Simulation summary

tetragonal I4In2Se in #139; PET-OMAD-S (machine-learned potential); C44: 7.52 GPa; polycrystalline Poisson's ratio ν (Hill average): 0.243; polycrystalline P-wave velocity: 2.385 km s⁻¹; polycrystalline transverse sound velocity: 1.389 km s⁻¹; θD from the mean sound velocity: 137.2 K
TaMo5 in P2/m, -2% uniaxial strain along [100]; HSE06; D(E) averaged from about 0.2 eV below to about 0.2 eV above EF: 0.400 states/eV per atom; strain energy: 5.776 meV per atom; uniaxial stress σ (positive in tension): -5.251 GPa
triclinic ordered In1.25Ga0.25Al0.5O3 in #1; HSE06; calculated minimum vertical band gap: 3.634 eV
tetragonal CaCsH4Rb in #107, +3% shear strain between [100] and [001]; r²SCAN; lowest ω_opt(Γ) (< 0 if imaginary): 53.67 cm-1; average high-frequency dielectric constant: 2.908; isotropically averaged refractive index n(λ → ∞): 1.705
Hf3CuZn2 in P4/mmm; r2SCAN+rVV10; average volume per atom: 17.1 Å^3/atom
monoclinic TiV5 in #12; LDA; D(E) averaged from about 0.2 eV below to about 0.2 eV above EF: 1.766 states/eV per atom
Pt9CdIn2 in P-3m1; PET-OMAD-S (machine-learned potential); average volume per atom: 15.8 Å^3/atom
WNi3 in Pm-3n; rev-vdW-DF2; calculated band gap: 0.00 eV